When Al4PAs3 (P3m1) is calculated with PET-OMat-S (machine-learned potential), the lowest zone-centre optic mode frequency (negative when imaginary) is 60.36 cm^-1. We ran DFT (PBE) on LiMoP₂O₈ (P2₁/c) ([100] axis strained uniaxially by -4.5%) and found that its longest O–X distance (X = first-shell neighbor) is 1.595 angstrom and its mean transverse strain ε_trans is 1.062 %.